Computed values

An In atom (bonded to 5 O; 3.17 Å from the defect) at interstitial H (charge -1; as a hydroxyl; nearest metals Ga at 2.3 Å, Ga at 2.5 Å, In at 2.7 Å, In at 2.9 Å and Ga at 2.9 Å) in non-crystalline InGaZnO4 formed by cooling at 3 kelvin per picosecond was studied in HSE06 on r2SCAN geometries (remark: such values missed their lab check, which had only other elements; a learned potential made the glass; it may ionize in a larger cell; metals trap two of the electrons, and in HSE06 such forms are almost never as stable as charge +1; includes a lasting rearrangement of the glass), where its quadrupole coupling constant C_Q of ¹¹⁵In equals 350 MHz.